Computed values

According to DFT (r2SCAN), NiGa5 (I4/mcm, tetragonal) has a bulk elastic modulus of 91 GPa. At the DFT (r2SCAN) level, SrLaCrO4 (I4mm, tetragonal) shows a bulk elastic modulus of 157 GPa.